a 6-layer stack of MoS2 in AbA BcB AbA BcB CaC BcB stacking, sites lettered from the bottom, anions in capitals by HSE06 on r²SCAN+rVV10 geometries (remark: not checked against measurements) => layer-projected weight of the conduction band minimum (CBM) on layer 5 from the bottom 0.00 %, layer-projected weight of the conduction band minimum (CBM) on layer 6 from the bottom 0.00 %
6-layer stack of BN in Ab Bc Ca Ab Ca Bc stacking, sites lettered from the bottom, anions in capitals by HSE06 on r²SCAN+rVV10 geometries (remark: not checked against measurements) => layer-projected weight of the conduction band minimum (CBM) on layer 5 from the bottom 15 %, layer-projected weight of the conduction band minimum (CBM) on layer 6 from the bottom 5 %
6-layer WS2 in AbA BcB CaC BcB CaC BcB stacking, sites lettered from the bottom, anions in capitals by HSE06 on r²SCAN+rVV10 geometries (remark: not checked against measurements) => layer-projected weight of the conduction band minimum (CBM) on layer 5 from the bottom 0.00 %, layer-projected weight of the conduction band minimum (CBM) on layer 6 from the bottom 0.00 %